Calculated properties

amorphous-phase InGaZnO4, O atom (bonded to 1 In and 2 Ga at 1.83 to 2.17 Å), defect-free, quenched sample 7 by HSE06 on r2SCAN geometries (remark: such values missed their lab check; a learned potential made the glass) → ¹⁷O quadrupole coupling constant (C_Q) 5.02 MHz